DFT results

* monoclinic Pt₂Ni₂GeSi₃ (No. 6), neutral Si-site vacancy (next to 4 Ni, 2 Pt and 2 Si), 32-atom supercell, elemental reference states: DFT-PBE (remark: doubtful: it includes the strain energy of another functional's geometry) E_f 1.31 eV